{"compound": "hexagonal AlO2Tl", "space_group": "P63/mmc, hexagonal", "method": "HSE06 hybrid DFT", "density of states within about 0.2 eV of the Fermi level [states/eV per atom]": 0.078}
{"compound": "cubic BaMoO3", "method": "HSEsol", "density of states within about 0.2 eV of the Fermi level [states/eV per atom]": 0.304}
{"compound": "tetragonal GeInZn5", "space_group": "P4/mmm, tetragonal", "method": "DFT-LDA", "density of states within about 0.2 eV of the Fermi level [states/eV per atom]": 0.328}
{"compound": "monoclinic C2Ta2TiW", "space_group": "Pm, monoclinic", "method": "HISS", "density of states within about 0.2 eV of the Fermi level [states/eV per atom]": 0.207}